Computed values

Compound  Symmetry  System  Functional  Remark  Result  measured
CdGeTeO6  No. 149  -  DFT (LDA)  -  volume 11.5 Å³/atom  -
Mg2CdGe4O7  No. 160  -  SOGGA  doubtful: it includes the strain energy of another functional's geometry  formation energy -1.29 eV/atom  -
ZnVAlO4 (zinc vanadium aluminum oxide)  No. 74  NSP calculation  BEEF-vdW  -  density of states within about 0.4 eV of the Fermi level 0.629 states/eV per atom  -
3C-AlN  -  12 GPa  DFT (LDA)  -  mean electron effective mass 0.36 m_e  -
SnSi4  I-4m2  -  DFT-r2SCAN  -  density 3.381 g/cm³; mean distance to the nearest neighbour 2.420 Å; lattice constant a 3.994 Å; lattice constant c 28.46 Å; mean distance from the Sn site to its 4 nearest neighbours 2.554 Å  -
HgO (mercury oxide)  No. 62  at the lattice parameters of SnO  DFT-HSE06  -  theoretical band gap 0.00 eV  unstrained HgO (montroydite, Pnma): band gap = 1.9 eV
CH4N2Se  No. 18  1 GPa  N12  -  theoretical band gap 2.64 eV  -
Ga4AlBAs4Sb2  No. 8  -  WC  doubtful: it includes the strain energy of another functional's geometry  formation energy -0.14 eV/atom  -
FeGaO4 (iron gallium oxide)  No. 109  (001) plane strained biaxially by -0.8%  DFT-r2SCAN  -  strain normal to the (001) plane 0.529 %  -
intermetallic CoNi2Al  No. 123  -  DFT-PBEsol  -  formation energy -0.34 eV/atom  -
InGa2AlAs4 (indium gallium aluminum arsenide)  No. 6  -  DFT-PBEsol  -  theoretical band gap 0.20 eV  -
InPd6Te (indium palladium telluride)  No. 123  -  DFT-HSE06  -  theoretical band gap 0.00 eV  -
Ti2TaMoGeSi  No. 6  applied [001]–[010] shear of +1.2%  vdW-DF-cx  -  theoretical band gap 0.00 eV  -
LiTaS3 (lithium tantalum sulfide)  No. 161  -  DFT-HSE06  -  volume 19.0 Å³/atom  -
Hg5MgS3Se3  No. 156  -  DFT-r2SCAN  -  formation energy -0.42 eV/atom  -
BaFeTeO6  No. 149  -  DFT-PBEsol  -  net magnetic moment 0.22 μB/atom  -
AuLi2  I41/amd  -  DFT-HSE06  doubtful: it includes the strain energy of another functional's geometry  energy relative to the Immm structure 28.77 meV/atom  -
Al3B4P5As2  Imm2  +1.5% biaxial strain in the (010) plane  DFT-r2SCAN  -  longest distance from Al to its first shell of neighbours 2.403 Å; strain normal to the (010) plane -0.578 %  -
Ti4CrN5 (titanium chromium nitride)  No. 166  -  BEEF-vdW  -  formation energy -1.41 eV/atom  -
intermetallic Fe3Ni  No. 10  -  LDA (VWN)  -  density of states within about 0.2 eV of the Fermi level 1.163 states/eV per atom; mean Fermi velocity 2.516 10⁵ m/s; spin polarisation near the Fermi level -29.12 %; largest spin moment on one atom 2.402 μB  -
TaO2 (tantalum oxide)  No. 88  applied [110]–[001] shear of +1.5%  MACE-MPA-0 (machine-learned potential)  -  energy relative to the unstrained cell 0.748 meV/atom; shear stress 1.329 GPa  -
SrCaNI  No. 187  P3m1 chemical order, 0% hetero-pairs  DFT-HSE06  -  density 4.488 g/cm³; mean distance to the nearest neighbour 2.770 Å; lattice constant a 3.900 Å; lattice constant c 30.18 Å  -
intermetallic GaPbBi2  No. 225  -  HSE12s+SOC  doubtful  density of states within about 0.2 eV of the Fermi level 0.489 states/eV per atom; mean Fermi velocity 9.151 10⁵ m/s  -
Mn2ZrCSi  No. 63  magnetic ordering: ferromagnetic  DFT-r2SCAN  -  formation energy -0.50 eV/atom  -